First-principles data

TASK gives interstitial H near the interface of amorphous Al2O3 on amorphous SiO2 (0.7 Å into the amorphous SiO2 from interface 1, bonded to 1 O at charge +1, bonded to 2 Al at charge -1) (remark: one site in one model; its depth differs with its charge; the same calculation in HSE06 missed its lab check) a transition level above valence band of amorphous Al2O3 (+1/-1) of 2.85 eV.